Computed values

## Mo3WSe8 (Imm2, orthorhombic), W_{Mo}⁰ center (site 2 of 2), 24-atom supercell
hybrid DFT (HSE06) results
calculated widest gap near the Fermi level: 1.429 eV
calculated gap between filled and empty levels: 1.429 eV

## Cr2B (I4/mcm), Cl substituting for B, 25% Cl
DFT (r2SCAN) results
density of states within about 0.4 eV of the Fermi level: 0.841 states/eV per atom

## Mg4SnSiO8 (C2/m), neutral Si interstitial, 28-atom cell
DFT (PBEsol) results
calculated gap between filled and empty levels: 0.787 eV

## SnFe2Sr3O9 (P-3, trigonal), v_{Sr}⁰ center (site 1 of 2), 45-atom supercell
hybrid DFT (HSE06) results
density of states within about 0.4 eV of the Fermi level: 0.124 states/eV per atom
spin polarisation near the Fermi level: 68.80 %
net spin moment of the cell: 22 μB
largest spin moment on one atom: 3.489 μB